Task: estimate the r²SCAN result for Fe<sub>5</sub>Mn<sub>3</sub>VMg<sub>6</sub>H<sub>30</sub> [P1, no. 1].
Answer: formation energy ΔE<sub>cp</sub> relative to the most competing phases 24 meV/atom

Task: estimate the r²SCAN result for Mg<sub>29</sub>O<sub>28</sub> [P4/mmm, no. 123].
Answer: ΔH<sub>f</sub> -2.82 eV per atom

Task: estimate the r2SCAN+rVV10, with faces that a learned potential relaxed and DFT didn't result for CsC<sub>7</sub>Bi<sub>3</sub> [P-6, no. 174].
Answer: E<sub>form</sub> of a 5 nm particle from MLFF-relaxed slabs not re-relaxed in DFT 0.080 eV per atom

Task: estimate the r2SCAN+U result for TiGeVO<sub>6</sub> [P4<sub>2</sub>nm, no. 102].
Answer: ΔH<sub>f</sub> -2.55 eV per atom

Task: estimate the r²SCAN result for KSc3O5 [Pnma].
Answer: V/N 13.8 Å³/atom

Task: estimate the r²SCAN result for Sr<sub>3</sub>BaTe<sub>2</sub>Se<sub>2</sub> [R3m, no. 160].
Answer: V/N 35.6 Å³/atom

Q: What does r²SCAN give for Pb<sub>2</sub>Ti<sub>3</sub>Zr<sub>3</sub>B [P-62m, no. 189]?
A: The bulk modulus K is 115 GPa.

Q: What does HSE give for Cd<sub>3</sub>S<sub>3</sub>HCl [P2<sub>1</sub>/m, no. 11]?
A: The calculated band-gap energy is 2.77 eV.

Q: What does r2SCAN+rVV10 give for Hg<sub>7</sub>Ag<sub>16</sub>EuGe<sub>8</sub>Te<sub>16</sub>Se<sub>16</sub> [P2, no. 3]?
A: The theoretical density is 6.50 g cm⁻³, the formation energy ΔE<sub>cp</sub> relative to the most competing phases is 48 meV/atom and the cohesive energy (E<sub>coh</sub>) is 2.92 eV per atom.

Q: What does r²SCAN give for Sc<sub>2</sub>LiC [P3m1, no. 156] (remark: the magnetic order is undecided)?
A: The maximum atomic magnetic moment μ<sub>max</sub> is 0.50 Bohr magnetons, the J<sub>s</sub> is 0.13 T and the absolute spin polarisation at the Fermi level is 16 %.

Q: What does r²SCAN give for a (01-1)-oriented TcCdY<sub>6</sub>Si<sub>8</sub>O<sub>28</sub> surface [P1, no. 1] (remark: may be polar)?
A: The specific surface energy is 1.22 J m-2.

Task: estimate the GGA-PBEsol result for TiHf<sub>3</sub>RbN<sub>5</sub> [R3m, no. 160].
Answer: bulk modulus K 178 GPa

Task: estimate the r²SCAN result for the (101) surface of Nb2VTe4 [C2/m].
Answer: specific surface energy 0.23 J m-2

Task: estimate the GW (G0W0 from HSE06) result for In<sub>10</sub>Cd<sub>4</sub>CuAg<sub>5</sub>Li<sub>4</sub>S<sub>24</sub> [P-4, no. 81] (start: HSE06).
Answer: calculated band-gap energy 1.27 eV

Task: estimate the r²SCAN result for HgCrO4 [Cmcm].
Answer: V/N 15.0 Å³/atom

Q: What does r2SCAN+U give for HfMnO<sub>3</sub> [Ibca, no. 73]?
A: The magnetic moment is 0.00 Bohr magnetons per atom.

Task: estimate the r2SCAN+rVV10 result for ZnNH<sub>2</sub>F [Pmm2, no. 25].
Answer: calculated band-gap energy 3.34 eV

Task: estimate the r2SCAN+rVV10 result for TlNaS<sub>3</sub> [P-1, no. 2].
Answer: calculated band-gap energy 1.24 eV

Task: estimate the GGA-PBEsol result for Ta4RePt2 [I4/mmm].
Answer: magnetic moment 0.00 Bohr magnetons per atom

Q: What does the study of doping limits (r2SCAN+rVV10, against HSE06's band edges) give for GeS<sub>2</sub> [P4<sub>2</sub>/nmc, no. 137]?
A: The E<sub>pin</sub>(p-type) − E<sub>VBM</sub> is -0.49 eV, the E<sub>CBM</sub> − E<sub>pin</sub> for n-type doping is -0.21 eV and the max(n-type doping limit below CBM, p-type doping limit above VBM) is -0.21 eV.

Q: What does r2SCAN+rVV10 give for ZnGaAsTe [Pmn21]?
A: The magnetic moment is 0.00 Bohr magnetons per atom.

Task: estimate the r²SCAN result for Pt<sub>4</sub>CaB [P6/mmm, no. 191].
Answer: magnetic moment 0.00 Bohr magnetons per atom

Task: estimate the r2SCAN+U+rVV10 result for Ni<sub>2</sub>CaO<sub>5</sub> [P-1, no. 2].
Answer: V/N 11.0 Å³/atom

Q: What does r²SCAN give for the (110) surface of ScPt7 [Fm-3m]?
A: The specific surface energy is 1.92 J m-2.

Q: What does HSE give for SiSbAs [Pbam]?
A: The calculated min. direct gap is 1.50 eV and the bandgap calculated with spin–orbit coupling (SOC) is 1.34 eV.

Task: estimate the r²SCAN result for Ga<sub>4</sub>Co<sub>14</sub>Fe<sub>12</sub>Rb [P4/mmm, no. 123].
Answer: theoretical density 7.33 g cm⁻³, formation energy ΔE<sub>cp</sub> relative to the most competing phases 61 meV/atom, cohesive energy (E<sub>coh</sub>) 4.50 eV per atom and electronic DOS g(E<sub>F</sub>) 0.33 per eV per atom

Q: What does r²SCAN give for MoY<sub>2</sub>O<sub>6</sub> [P2/c, no. 13]?
A: The magnetic moment is 0.00 Bohr magnetons per atom.

Q: What does r2SCANh give for In<sub>20</sub>Bi<sub>11</sub>TlO<sub>48</sub> [C2, no. 5]?
A: The V/N is 14.7 Å³/atom.

Task: estimate the r²SCAN result for Sr6ZrO8 [Fm-3m].
Answer: ΔH<sub>f</sub> -3.16 eV per atom

Task: estimate the r2SCAN+U result for Ti<sub>14</sub>Mg<sub>5</sub>Li<sub>3</sub>Si<sub>2</sub>O<sub>32</sub> [P1, no. 1].
Answer: formation energy ΔE<sub>cp</sub> relative to the most competing phases 29 meV/atom

Q: What does r²SCAN give for a neutral O vacancy in NaAg3Th2O6 [C2/m]?
A: The ΔM<sub>tot</sub> per vacancy is 0.00 Bohr magnetons.

Q: What does r²SCAN give for Si<sub>6</sub>O<sub>25</sub>P<sub>5</sub> [P1, no. 1]?
A: The ΔH<sub>f</sub> is -2.58 eV per atom.